Computed values

r2SCAN+rVV10 predicts that C$_{12}$H$_{13}$NO$_5$ (space group P2$_1$) has an average net Bader charge per C atom of 0.47 e, an average net Bader charge per H atom of 0.11 e, an average net Bader charge per O atom of -1.15 e and an average net Bader charge per N atom of -1.31 e. r²SCAN gives Ti5MoMn4 (space group P4/mmm) an average net Bader charge per Ti atom of 1.03 e, an average net Bader charge per Mo atom of -1.29 e and an average net Bader charge per Mn atom of -0.96 e. r²SCAN predicts that Ag$_5$In$_2$ (space group C2/c) has an average net Bader charge per Ag atom of -0.11 e and an average net Bader charge per In atom of 0.28 e. r²SCAN predicts that TaNb$_4$W$_3$ (space group Pmna) has an average net Bader charge per Ta atom of 0.31 e, an average net Bader charge per Nb atom of 0.41 e and an average net Bader charge per W atom of -0.65 e. r²SCAN predicts that Y$_4$PS$_3$ (space group Cmmm) has an average net Bader charge per Y atom of 1.77 e, an average net Bader charge per P atom of -2.11 e and an average net Bader charge per S atom of -1.65 e. r2SCAN+rVV10 predicts that C$_7$H$_{13}$O$_8$N (space group P1) has an average net Bader charge per C atom of 0.97 e, an average net Bader charge per H atom of 0.33 e, an average net Bader charge per O atom of -1.24 e and an average net Bader charge per N atom of -1.12 e. r²SCAN predicts that Sc4GeSiC2 (space group P-6m2) has an average net Bader charge per Sc atom of 1.67 e, an average net Bader charge per Ge atom of -1.14 e, an average net Bader charge per Si atom of -1.18 e and an average net Bader charge per C atom of -2.19 e. r²SCAN predicts that VGeSi (space group P3$_2$12) has an average net Bader charge per V atom of 0.93 e, an average net Bader charge per Ge atom of -0.53 e and an average net Bader charge per Si atom of -0.40 e. r²SCAN gives Y$_4$Nb$_2$Al$_3$C$_3$ (space group C2/c) an average net Bader charge per Y atom of 1.64 e, an average net Bader charge per Nb atom of 1.22 e, an average net Bader charge per Al atom of -0.97 e and an average net Bader charge per C atom of -2.02 e. r²SCAN gives TaNbCrRu (space group F$\bar{4}$3m) an average net Bader charge per Ta atom of 0.80 e, an average net Bader charge per Nb atom of 0.92 e, an average net Bader charge per Cr atom of -0.15 e and an average net Bader charge per Ru atom of -1.57 e. r²SCAN gives Ba$_2$MgPtO$_6$ (space group Fm$\bar{3}$m) an average net Bader charge per Ba atom of 1.59 e, an average net Bader charge per Mg atom of 1.77 e, an average net Bader charge per Pt atom of 1.94 e and an average net Bader charge per O atom of -1.15 e. r²SCAN gives VW (space group P2$_1$/m) an average net Bader charge per V atom of 0.64 e and an average net Bader charge per W atom of -0.64 e. r²SCAN predicts that Gd2CI (space group P63/mmc) has an average net Bader charge per Gd atom of 1.52 e, an average net Bader charge per C atom of -2.21 e and an average net Bader charge per I atom of -0.83 e. r²SCAN predicts that MnPd$_9$Pt$_2$ (space group P4/mmm) has an average net Bader charge per Mn atom of 0.97 e, an average net Bader charge per Pd atom of -0.06 e and an average net Bader charge per Pt atom of -0.23 e. r²SCAN gives SrPd2As2 (space group I4/mmm) an average net Bader charge per Sr atom of 1.46 e, an average net Bader charge per Pd atom of -0.37 e and an average net Bader charge per As atom of -0.36 e. r²SCAN predicts that CaSc$_5$ (space group Cm) has an average net Bader charge per Ca atom of 1.04 e and an average net Bader charge per Sc atom of -0.21 e. r²SCAN gives B11 TiAg (space group P4/nmm) an average net Bader charge per Ag atom of -0.49 e. r2SCAN+U+rVV10 predicts that RbHgFe$_2$Br$_8$ (space group P$\bar{1}$) has an average net Bader charge per Rb atom of 0.87 e, an average net Bader charge per Hg atom of 0.76 e, an average net Bader charge per Fe atom of 1.31 e and an average net Bader charge per Br atom of -0.53 e. r2SCAN+U predicts that BiCuIrO$_6$ (space group Pc) has an average net Bader charge per Bi atom of 2.48 e, an average net Bader charge per Cu atom of 1.34 e, an average net Bader charge per Ir atom of 2.17 e and an average net Bader charge per O atom of -1.00 e. r²SCAN gives Mg2MnPt3 (space group Cmmm) an average net Bader charge per Mg atom of 1.62 e, an average net Bader charge per Mn atom of 0.97 e and an average net Bader charge per Pt atom of -1.41 e. r²SCAN gives MoPt$_2$GeSi$_2$ (space group Pmc2$_1$) an average net Bader charge per Mo atom of 0.46 e, an average net Bader charge per Pt atom of -1.12 e, an average net Bader charge per Ge atom of 0.04 e and an average net Bader charge per Si atom of 0.87 e. r2SCAN+rVV10 gives NaSrTbCl6 (space group P-31c) an average net Bader charge per Na atom of 0.88 e, an average net Bader charge per Sr atom of 1.66 e, an average net Bader charge per Tb atom of 2.14 e and an average net Bader charge per Cl atom of -0.78 e. r²SCAN gives RbNdMo2O8 (space group Pbcn) an average net Bader charge per Rb atom of 0.91 e, an average net Bader charge per Nd atom of 2.32 e, an average net Bader charge per Mo atom of 2.74 e and an average net Bader charge per O atom of -1.09 e. r²SCAN gives BaScBSe$_4$ (space group P2$_1$/m) an average net Bader charge per Ba atom of 1.48 e, an average net Bader charge per Sc atom of 1.81 e, an average net Bader charge per B atom of 0.85 e and an average net Bader charge per Se atom of -1.04 e.